Calculated properties

| crystal | symmetry | case | theory | remark | result |
|---|---|---|---|---|---|
| Li7 O6 Ta1 | R3 | - | r²SCAN+SOC | - | calculated band-gap energy 4.97 eV |
| LaCo3B4O12 | R32 | +2% biaxial strain in the (0001) plane | DFT-PBEsol | - | average electron effective mass 1.71 m_e |
| C1 Ge2 Sn3 | P3m1 | - | PW91 | doubtful | electronic DOS in a window of about ±0.2 eV centered on the Fermi energy 0.128 states/eV per atom |
| LaYAl2O6 | R32 | -0.8% biaxial strain in the (0001) plane | MACE-MPA-0 (machine-learned potential) | - | elastic strain energy 1.949 meV/atom; mean in-plane normal stress in the tension-positive convention -3.639 GPa |